First-principles data

HISS gives missing O atom with H added, near the boundary of amorphous HfO2 on amorphous InGa3Zn2O8 (1.4 Å into the amorphous InGa3Zn2O8 from interface 1) (remark: one site in one model; includes a wider rearrangement of the stack; the passivant doesn't stay bonded at the defect; not checked against measurements) a binding energy (positive if bound) relative to a free H atom (charge +1 before and after) of 3.49 eV and a binding energy (positive if bound) relative to a free H atom (Fermi level at the CBM of amorphous InGa3Zn2O8) of 2.12 eV. harmonic transition-state theory on RPBE//rev-vdW-DF2 predicts that hydrogen transfer to the surface (Si3H8* → SiH3SiH2SiH2* + H*) on Si-terminated C54-TiSi2(111) with an initial Cl adatom density of 10.3 nm⁻² (1.36 nm² cell) (remark: the surface itself rearranges; the layer rearranges into a lower form than its reference; an adsorbed state may be short-lived; the layer has a lower arrangement that the search missed; counts from the reactant's rearranged layer; the top may be too high, as its layer is in a higher form than the reactant's; may include a further rebuilding of the surface) has a log10 of the backward rate constant in s⁻¹ (300 °C, per site at unit coverages) of -1.4. ωB97M-V/SMD//B3LYP-D4 predicts that the reaction H3PO4 + Si(OH)(OSiH3)2(NHSiH3) → SiH3(NH2) + Si(OH)(OSiH3)2(OP(O)(OH)2) in water (undissociated molecules at 1 mol/L in pure water, no explicit solvent) (remark: checked against only a few measurements) has a Gibbs energy of reaction at 25 °C of -32.0 kJ/mol and an electronic energy of reaction of -37.1 kJ/mol. r²SCAN ΔSCF on r²SCAN+rVV10 geometries gives a C atom (in CH3; bonded to 3 H, and to 3 Ru of the surface) of the adsorbed product of the step OMe* → O* + CH3* (earlier: OMe is adsorbed alone) on bare (0001)-oriented ruthenium surface (coverage 0.99 per nm²) (remark: not checked against measurements; the product may have lower forms) a core-level C 1s binding-energy shift (relative to C bonded to 3 H and O in gaseous MeOH, after adding the adsorbate-free surface's work function) of -3.35 eV, an initial-state part of the C 1s shift (relative to C bonded to 3 H and O in gaseous MeOH, after adding the adsorbate-free surface's work function) of 0.76 eV and a final-state (screening) part of the C 1s shift (relative to C bonded to 3 H and O in gaseous MeOH, after adding the adsorbate-free surface's work function) of -4.11 eV. RPBE + harmonic transition-state theory on rescaled r²SCAN geometries and vibrations predicts that interstitial oxygen (O_i) diffusion in AlTiN2 (No. 141) (at rest O takes a site of N and pushes that atom out, in the fastest direction, within the (001) plane, under 1 bar of O2, as if the solution stayed dilute and no compound formed) (remark: not checked against measurements) has a log10 of the permeability in atoms/(m s) (100 °C) of -23.1, a log10 of the permeability in atoms/(m s) (400 °C) of -5.1 and a log10 of the permeability in atoms/(m s) (800 °C) of 3.3. ωB97M-V//ωB97X-D3(BJ) predicts that the gas-phase dissociation (SiMe2OMe)2O⁻ (in loosely held pieces) → CH3Si(O)(CH3)OCH3⁻ + SiMe2(OMe) (parent molecule: 1,3-dimethoxytetramethyldisiloxane) (remark: not checked against measurements; the ion is at best metastable) has a dissociation energy at 0 K of 2.61 eV. r²SCAN+rVV10 predicts that a superlattice of alternating rutile TiO2 and SiO2 layers in the (110) orientation (3 and 1 cation planes in turn, stress-free, space group Pmma) (remark: not checked against measurements; functionals give different space groups) has an effective coordination number of Si of 5.4, a largest displacement of Si from its ideal site of 0.18 Å and a largest displacement of O from its ideal site of 0.16 Å. LAK on r²SCAN geometries predicts that an O atom (bonded to 1 In and 3 Zn at 1.94 to 2.10 Å) in amorphous In-Zn oxide (In:Zn = 1:2) (defect-free, quenched sample 2) (remark: such values missed their lab check; a learned potential made the glass) has a quadrupole coupling C_Q of ¹⁷O of 2.12 MHz. DFT-HSE06 gives Ti on Si's site in 4H-SiC (P63mc) (in its lowest form at each charge) (remark: not checked against measurements) a change in formation energy at a hydrostatic volume change of -1.5% (charge -1, Fermi level at the valence band top) of 164 meV, a change in formation energy at a hydrostatic volume change of +1.5% (charge -1, Fermi level at the valence band top) of -162 meV, a change in formation energy at +2% biaxial strain in the (001) plane (charge -1, Fermi level at the valence band top) of -582 meV, a change in formation energy at -1% strain under uniaxial stress along [100] in the most favourable orientation (charge -1, Fermi level at the valence band top) of 6 meV and a change in formation energy at +1% strain under uniaxial stress along [100] in the most favourable orientation (charge -1, Fermi level at the valence band top) of -148 meV. r²SCAN+rVV10 gives one CH4 molecule in hydrogenated amorphous silicon nitride (a-SiN:H, 20 at.% H, Si44N62H26 supercell) (at one cell's bottleneck, in a ring of 6 Si and 6 N atoms, centred 1.58 Å from the nearest atom of the undisturbed glass, closest contact H to H 1.75 Å, at the transition state) (remark: the glass is a bond-switching model) a Bader charge of the molecule of -0.07 e, a longest bond length in the molecule of 1.109 Å, a largest displacement of an atom of the glass of 2.87 Å, a strain energy of the glass of 1.85 eV and a strain energy that stays once the gas is removed of 0.22 eV. HSE06 ΔSCF on r²SCAN geometries gives the (V_O + H_i) complex in sinoite (disilicon dinitride oxide) (charge -1, atom: N with 3 Si at 1.69 to 2.02 Å, 2.6 Å from the defect) (remark: such values missed their lab check) a core-level N 1s binding-energy shift (relative to the perfect crystal) of -1.66 eV. HSE06 on r²SCAN geometries predicts that an H atom (of a hydroxyl; nearest O at 0.969 and 2.18 Å; its O has Zn at 1.99 Å (which has 5 O), Zn at 2.01 Å (4 O)) at interstitial H (charge -1; as a hydroxyl; nearest metals Zn at 2.4 Å, Zn at 2.5 Å, Zn at 2.8 Å, In at 2.9 Å and Ga at 2.9 Å) in amorphous InGaZnO_x (In/Ga/Zn molar ratio 1/3/2) (remark: such values missed their lab check, which had only other elements; a learned potential made the glass; metals trap two of the electrons, and in HSE06 such forms are almost never as stable as charge +1) has a quadrupole coupling C_Q of ²H of 0.296 MHz and a field-gradient asymmetry η of 0.01. HSE06 on r²SCAN+rVV10 geometries predicts that Pbcn-phase HfO2 with Bi substituting 12.5% of the cations, compensated by O vacancies at 3.12% of O sites (stress-free, one quasi-random Hf28Bi4O62 cell) (remark: not checked against measurements) has a computed band gap (counting any defect levels) of 3.95 eV. ωB97M-V/SMD//B3LYP-D4 predicts that the aqueous reaction H2O2 + [Ga(OH)3(NH2)]⁻ → NH3 + [Ga(OH)3(OOH)]⁻ (undissociated molecules at 1 mol/L in pure water, no explicit solvent) (remark: checked against only a few measurements) has a Gibbs energy of reaction at 25 °C of -47.1 kJ/mol and an electronic energy of reaction of -48.8 kJ/mol. r²SCAN+rVV10 with HSE06 band edges gives the point defect Cl_i in indium monophosphide (with the pure elements as reservoirs) (remark: a lower state may be missing; not checked against measurements) a formation energy with Fermi level in mid gap of 0.99 eV and a most stable charge with Fermi level in mid gap of 1 e. DFT-HSE06 predicts that B-Gd co-doped wurtzite AlN with 16.7% B and 16.7% Gd on the cation sites (stress-free, one quasi-random Al32B8Gd8N48 cell) (remark: the same calculation in r2SCAN+rVV10 missed its lab check) has an optical permittivity perpendicular to c of 4.83 and an optical permittivity along c of 4.91. ωB97M-V//ωB97X-D3(BJ) gives gaseous RhOF2⁻ (anion of: difluorooxorhodium) a ground-state spin multiplicity of 3. r²SCAN+rVV10 gives a Pca2_1 HfO2 (100) slab in vacuum (5 cation layers) (polar axis c, bare) (remark: not checked against measurements) a surface energy (mean of both faces) of 1.97 J/m², an energy relative to the bulk monoclinic (P21/c) phase of 666.4 meV per cation, an energy of the crystal that it was cut from relative to the bulk monoclinic (P21/c) phase of 44.8 meV per cation and a magnitude of the difference between its faces' vacuum levels of 0.01 eV. ωB97M-V//ωB97X-D3(BJ) predicts that the SnH⁻ + CF3 channel of dissociative attachment to SnH(CF3) in the gas phase (remark: not checked against measurements) has a thermochemical threshold energy at 0 K of 1.32 eV. ωB97M-V/C-PCM//B3LYP-D4 predicts that the Si(OH)3-GeH3 + CH3C(O)OOH reaction in water (Si-Ge bond oxidation, cluster model of SiGe) (3 further explicit waters, etchant at 1 mol/L, multistep oxidation) (remark: this method missed its lab check; the change with temperature is unreliable; ωB97M-V's barriers for Ge and SiGe are far above those from measured etch rates) has a log10 of the Eyring rate per bond in s⁻¹ (80 °C, 1 mol/L of etchant) of -4.0. rev-vdW-DF2//r²SCAN+rVV10 predicts that the etch reaction MgCl2(s) + 2 H(Me2amd)(g) → Mg(Me2amd)2(g) + 2 HCl(g) (Me2amd = N,N'-dimethylacetamidinate) of bulk solid MgCl2 (R-3m) (remark: only r2SCAN+rVV10 has a lab check's verdict) has an overall reaction energy per atom removed of 2.97 eV. DFT-PBEsol gives substitutional Cl on the Ir site at the Σ3 (111)[1-10] symmetric tilt grain boundary of CsCl-type IrAl (one segregated atom for every 0.62 nm² of boundary) (remark: not checked against measurements; the solute relaxes over 1 Å off that site) a segregation energy from a substitutional site in bulk IrAl (negative if bound) (most stable site) of -2.59 eV. optB88-vdW//rev-vdW-DF2 gives the (011) surface of Rh2Si (Pnma) (outer planes as cut: Rh2/Rh2/Si2/Si2 at depths of 0.0/0.9/1.1/2.1 Å, axes: 5.5 × 3.9 × 7.4 Å) (remark: not checked against measurements) a surface energy of 2.34 J/m². PBE0-D3(BJ)//ωB97X-D3(BJ) gives the appearance of Ta⁺ from gas-phase TaBr under electron impact (co-products: Br + 2 e⁻) (remark: not checked against measurements; a ground state's spin is unsure; an atom's spin-orbit lowering may be too small) a thermochemical threshold energy at 0 K of 11.03 eV. scalar-relativistic CCSD(T) predicts that an isolated pair of neutral Cl and Fe atoms (lowest electronic state found, head-on collision, by centre-of-mass energy) (remark: not checked against measurements; less sure, as one determinant describes the pair poorly) has a distance of closest approach (at 1 eV) of 1.599 Å and a distance of closest approach (at 3 eV) of 1.521 Å. r²SCAN+rVV10 predicts that the reaction Cu(acac)2 → Cu(acac)* + acac* (dissociative adsorption) on bare Mo(110) (1.12 nm² cell) (remark: crowded by its periodic images; the saddle covers only a later part of the step; the saddle may be that of another motion) has a Cu-O distance at the transition state (a bond that the reaction breaks, shorter of two) of 1.95 Å, a Cu-O distance at the transition state (a bond that the reaction breaks, longer of two) of 3.60 Å and a lower bound on the transition state's imaginary frequency of 83 cm-1. rev-vdW-DF2 predicts that acac* → CH3C(O)CHC(CH2)O* + H* on Al/Sc-terminated Al3Sc(111) (acac: acetylacetonate) has a C-H distance in the transition state (breaking bond) of 1.53 Å, a magnitude of the transition state's imaginary frequency (rigid slab) of 1138 cm-1, a net Bader charge on the adsorbate in the transition state of -2.15 e and a zero-point correction to the forward barrier of -0.18 eV. transition-state theory on HSE06-D3(BJ)//r²SCAN+rVV10 gives the reaction [C2H5O]* + Ru(EtCp)2 → EtCp* + [C2H5O]Ru(EtCp) (Ru(EtCp)2 = bis(ethylcyclopentadienyl)ruthenium) at a full inhibitor layer of ethanol (bound by EtOH + OH* → C2H5O* + H2O; 4.1 per nm²), less one molecule per cell, on amorphous TiO2 with 4.1 OH per nm² (1.46 nm² cell, gas at 10 Pa) (remark: not checked against measurements; from a constrained structure, not a true saddle; one patch of a glass that a learned potential made; the constraint may raise the top; the products lie above the transition state; with estimated vibrations) a log10 of the rate constant of the reaction from the adsorbed state in s⁻¹ (250 °C) of -14.7. transition-state theory on optB88-vdW//r²SCAN+rVV10 (no better than guessing on published processes) gives the initial uptake of tricarbonyl(trimethylenemethane)ruthenium after the inhibitor (dimethylamino)trimethylsilane (100 Pa; a layer with a one-molecule gap in each cell wherever it stays) on bare Ru(0001) versus α-cristobalite SiO2(101) with 4.9 Si-H per nm² (precursor at 10 Pa) (remark: r2SCAN+rVV10 missed its lab check on sticking probabilities; first steps on ideal surfaces, not a film's selectivity; this approach missed its lab check on selectivity; uptake on H-terminated cristobalite may be too high; uptake on Ru(0001) may be too high) a log10 of the uptake rate on Ru(0001) over that on H-terminated cristobalite (150 °C) of 18.9, a log10 of the uptake rate on Ru(0001) over that on H-terminated cristobalite (250 °C) of 15.9 and a log10 of the uptake rate on Ru(0001) over that on H-terminated cristobalite (350 °C) of 13.8. optB88-vdW//rev-vdW-DF2 predicts that the dissociation step *Al(C2H5)3F → *Al(C2H5)2F + *C2H5 on the (110) facet of RhAl terminated by both Al and Rh (remark: this method puts whole depositions too far uphill; a bond is so stretched that an adsorbate may be little more than its pieces) has a reaction energy (each species adsorbed separately) of -0.51 eV. transition-state theory with Eckart tunneling on ωB97M-V//ωB97X-D3(BJ) predicts that the gas-phase silylation Ru(C2H5)Cp(CO)2 + Si2H6 → Ru(SiH3)Cp(CO)2 + SiH3CH2CH3 (remark: not checked against measurements; part of the path wasn't followed, so the barrier may be higher) has a log10 of the rate constant in cm³ molecule⁻¹ s⁻¹ (100 °C, high-pressure limit) of -39.5, a log10 of the rate constant in cm³ molecule⁻¹ s⁻¹ (200 °C, high-pressure limit) of -34.4, a log10 of the rate constant in cm³ molecule⁻¹ s⁻¹ (300 °C, high-pressure limit) of -31.1 and a log10 of the rate constant in cm³ molecule⁻¹ s⁻¹ (400 °C, high-pressure limit) of -28.7. r²SCAN-D4//ωB97X-D3(BJ) gives the vapor-phase elimination of atomic Cl from Si2Cl6 to give Si(SiCl3)Cl2 (remark: not checked against measurements) a bond dissociation energy at 0 K of 4.48 eV.